First-principles data

[Eliashberg theory (on r2SCAN's linear response, with PBEsol's spin-orbit correction)] Ta3SiN in No. 63: Sommerfeld coefficient γ in r2SCAN, with any correction for spin-orbit coupling = 5.64 mJ/(mol K²), superconducting temperature by anisotropic Eliashberg theory in r2SCAN, with any correction for spin-orbit coupling = 2.2 K, electron-phonon coupling λ = 0.55, superconducting temperature by isotropic Eliashberg theory = 2.2 K, spread of the superconducting gap over the Fermi surface in r2SCAN, with any correction for spin-orbit coupling = 39 %, London penetration depth without defects = 71 nm
[Eliashberg theory (on r2SCAN's linear response, with PBEsol's spin-orbit correction)] Bi3Th2Ca in No. 71: Sommerfeld coefficient γ in r2SCAN, with any correction for spin-orbit coupling = 8.19 mJ/(mol K²), superconducting temperature by anisotropic Eliashberg theory in r2SCAN, with any correction for spin-orbit coupling = 0.0 K, electron-phonon coupling λ = 0.27, superconducting temperature by isotropic Eliashberg theory in r2SCAN, with any correction for spin-orbit coupling = 0.0 K, product of λ and the phonons' mean square energy in r2SCAN, with any correction for spin-orbit coupling = 30 meV², logarithmic mean energy of the phonons that couple in r2SCAN, with any correction for spin-orbit coupling = 8.9 meV
[r2SCAN with the coupling to phonons] Ho5SiSe5 in No. 12: Sommerfeld coefficient γ in r2SCAN, with any correction for spin-orbit coupling = 5.92 mJ/(mol K²)
[r2SCAN with the coupling to phonons] PdNi2Si4 in No. 166: Sommerfeld coefficient γ in r2SCAN, with any correction for spin-orbit coupling = 5.69 mJ/(mol K²)
[Eliashberg theory (on r2SCAN's linear response, with PBEsol's spin-orbit correction)] Ru2TaSc in No. 225: Sommerfeld coefficient γ in r2SCAN, with any correction for spin-orbit coupling = 0.90 mJ/(mol K²), superconducting temperature by anisotropic Eliashberg theory in r2SCAN, with any correction for spin-orbit coupling = 0.0 K, electron-phonon coupling λ = 0.05, superconducting temperature by isotropic Eliashberg theory in r2SCAN, with any correction for spin-orbit coupling = 0.0 K, product of λ and the phonons' mean square energy in r2SCAN, with any correction for spin-orbit coupling = 30 meV², logarithmic mean energy of the phonons that couple = 20.9 meV
[Eliashberg theory (on r2SCAN's linear response, with PBEsol's spin-orbit correction)] ZrHfC in No. 12: Sommerfeld coefficient γ in r2SCAN, with any correction for spin-orbit coupling = 5.93 mJ/(mol K²), superconducting temperature by anisotropic Eliashberg theory in r2SCAN, with any correction for spin-orbit coupling = 1.1 K, electron-phonon coupling λ = 0.45, superconducting temperature by isotropic Eliashberg theory in r2SCAN, with any correction for spin-orbit coupling = 0.8 K, London penetration depth without defects in r2SCAN, with any correction for spin-orbit coupling = 62 nm, coherence length without defects in r2SCAN, with any correction for spin-orbit coupling = 510 nm
[r2SCAN with the coupling to phonons] Ti6ON2 in No. 58, spin-orbit: if heavy: Sommerfeld coefficient γ in r2SCAN, with any correction for spin-orbit coupling = 8.76 mJ/(mol K²)
[Eliashberg theory (on r2SCAN's linear response, with PBEsol's spin-orbit correction)] WThSi2 in No. 62: Sommerfeld coefficient γ in r2SCAN, with any correction for spin-orbit coupling = 7.23 mJ/(mol K²), superconducting temperature by anisotropic Eliashberg theory in r2SCAN, with any correction for spin-orbit coupling = 1.9 K, electron-phonon coupling λ = 0.59, superconducting temperature by isotropic Eliashberg theory in r2SCAN, with any correction for spin-orbit coupling = 1.8 K, London penetration depth without defects in r2SCAN, with any correction for spin-orbit coupling = 100 nm, coherence length without defects in r2SCAN, with any correction for spin-orbit coupling = 145 nm